Simulation summary

With r2SCAN meta-GGA, we obtain for an oxygen divacancy in cubic Sc<sub>2</sub>O<sub>3</sub> (defect charge of 0) (remark: leaves out electrons in basins with no nucleus) an average Bader charge of 2 Sc atoms 3.5 Å from the defect center of 1.90 e, an average Bader charge of 2 O atoms 3.9 Å from the defect center of -1.40 e and an average Bader charge of 2 O atoms 4.0 Å from the defect center of -1.40 e.

Calculations on Sc on Si's site at the coherent twin boundary on (111) in Si [Fd-3m] (charge -1) with r2SCAN (VASP) yield a Bader charge of Sc at the site nearest the fault plane of 1.5 e, a d<sub>min</sub>(Sc–Si) at the site closest to the fault plane of 2.598 Å, a distance of the Sc atom from its nominal position when occupying the site nearest the fault plane of 0.05 Å, a Bader charge on Sc in the bulk-like region far from the fault of 1.5 e, a distance from Sc to its nearest Si neighbor in the bulk-like region far from the fault of 2.595 Å and a distance of the Sc atom from its ideal site in the bulk-like region far from the fault of 0.03 Å.